Simulation summary

When the (1 0 0) surface of tetragonal Ba4SbTe2Br [I4/mmm] (film thickness 3.4 Å) is calculated with LDA, the ionization potential is 3.37 eV.

We ran r2SCAN+SOC on the (1 1 0) surface of orthorhombic Nb2W2Mo [Fmm2] (film thickness 7.8 Å) (remark: doubtful: it includes the strain energy of another functional's geometry) and found that its surface energy is 3.21 J/m2.

We ran rVV10 on a sheet of Cu2ZrS3 [P21/m] (1 layer) and found that its formation energy is -0.81 eV/atom.

We ran PET-OMat-S (machine-learned potential) on cubic Be3HgSe4 [P-43m] and found that its volume is 20.4 Å³/atom.

We ran PBEsol on Ca2Pt3PdAl4 [P-4m2] and found that its density of states within about 0.4 eV of the Fermi level is 0.503 states/eV per atom.

When the (0 0 1) surface of tetragonal NbNiGe [I4/mmm] (film thickness 12.9 Å) is calculated with HSE06, the density of states within about 0.2 eV of the Fermi level is 0.487 states/eV per atom.

In the lab, BaAl2O4 (P63) shows a refractive index of 1.683 (at 589 nm). When monoclinic BaAl2O4 (barium monoaluminate) [P21/m] is calculated with DD-r2SCANH, the onset of strong absorption (10 per μm) is 7.484 eV, the reflectance at 589 nm is 7.280 %, the refractive index at 589 nm is 1.739, the extinction coefficient at 589 nm is 0.000, the refractive index at 193 nm is 1.950 and the extinction coefficient at 193 nm is 0.006.

We ran PET-OMAD-S (machine-learned potential) on hexagonal Hf5Al [P-62m] and found that its formation energy is -0.12 eV/atom.